Simulation summary

With r2SCAN, we obtain for CsSb3F10 [Cm, No. 8] a ΔEf of -2.6 eV/atom. Calculations on CuCsBr2 [Cmcm, No. 63] with r2SCAN+rVV10 yield a ΔEf of -1.2 eV/atom. With r2SCAN, we obtain for Ba3AgSi5 [P-62m] a ΔEf of -0.5 eV/atom. Calculations on GdPt2Ga5 [Immm] with r2SCAN yield a ΔEf of -0.7 eV/atom. Calculations on VFeLi2O4 [Imm2, No. 44] with HSE06 yield a ΔEf of -2.2 eV/atom. With r2SCAN+rVV10, we obtain for Au2RbPS4 [I222, No. 23] a ΔEf of -0.5 eV/atom. Calculations on V2ZrO7 [P6_3/mmc, No. 194] with r2SCAN yield a ΔEf of -2.9 eV/atom. Calculations on Mn2LiF7 [C2/c, No. 15] with r2SCAN+U yield a ΔEf of -2.9 eV/atom. With r2SCAN+rVV10, we obtain for orthorhombic InAgSe2 a ΔEf of -0.5 eV/atom. When InAgSe2 (I-42d) is measured, the formation enthalpy is -241.8 kJ/mol. Calculations on Pd7Mn3O20 [P2/m, No. 10] with r2SCAN+U yield a ΔEf of -0.9 eV/atom. Calculations on LiNa2AsS4 [I-42m, No. 121] with HSE06 yield a ΔEf of -0.8 eV/atom. Calculations on CsK2Ho(PO4)2 [P-3m1] with r2SCAN yield a ΔEf of -2.8 eV/atom. With r2SCAN, we obtain for Be2CsGeAs3 [Ama2, No. 40] a ΔEf of -0.3 eV/atom. With r2SCAN+U+rVV10, we obtain for MnCl3 [R-3] a ΔEf of -1.2 eV/atom. Calculations on Re2TaSc [Fm-3m, No. 225] with r2SCAN yield a ΔEf of -0.2 eV/atom. With r2SCAN+rVV10, we obtain for AgRb2SbTe4 [Fddd, No. 70] a ΔEf of -0.6 eV/atom.